Task: estimate the PBEsol result for Au2In2Sb in P-3m1 (-4.5% uniaxial strain along [11-20]) (remark: without LO-TO splitting).
Answer: highest Γ-point phonon frequency 144 cm-1

Q: What does PET-OMat-S (machine-learned potential) give for CdZn3Se3Te in Pmm2, orthorhombic (ε = +2.4% along [010], all other strain components zero) (remark: without LO-TO splitting)?
A: The highest Γ-point phonon frequency is 204 cm-1.

Q: What does HSE06 give for LaY2Cu in P4mm, tetragonal?
A: The lowest optical-branch frequency at the BZ center (negative for an imaginary mode) is 68.94 cm-1.

Q: What does LDA give for PbIn4P4Se in R3m, rhombohedral (remark: doubtful: it includes the strain energy of another functional's geometry)?
A: The ΔEf is -0.14 eV/atom.

Task: estimate the PET-OMat-S (machine-learned potential) result for dicobalt carbide (Co2C) in Pnnm, orthorhombic (under biaxial strain of -0.75% in the (001) plane) (remark: without LO-TO splitting).
Answer: highest Γ-point phonon frequency 672 cm-1

Q: What does MACE-MPA-0 (machine-learned potential) give for Ni2Sn in P4/nmm, tetragonal?
A: The cell volume per atom is 14.7 Å³/atom.

Task: estimate the r²SCAN+rVV10+SOC result for La4SeS3At4 in Cm, monoclinic (remark: doubtful: it includes the strain energy of another functional's geometry).
Answer: E_mix (ref. LaSAt and LaSeAt, both R-3m) 4.958 meV per atom

Task: estimate the PBEsol result for Al5P2AsN2 in I-4m2, tetragonal (remark: without LO-TO splitting).
Answer: highest Γ-point phonon frequency 602 cm-1